Simulation summary

HSE06 on r2SCAN geometries run on amorphous InGaZnO4 (cooled at 3 K/ps), O atom (bonded to 1 In, 1 Ga and 1 Zn; 3.44 Å from the defect) at interstitial H (charge -1; as a hydroxyl; nearest metals Ga at 2.4 Å, In at 2.5 Å, In at 2.8 Å, In at 3.2 Å and Zn at 3.3 Å) (remark: such values missed their lab check; a learned potential made the glass; it may ionize in a larger cell; metals trap two of the electrons, and in HSE06 such forms are almost never as stable as charge +1; includes a lasting rearrangement of the glass; the sign means little, as η is near 1) finished: C_Q(¹⁷O) = 4.98 MHz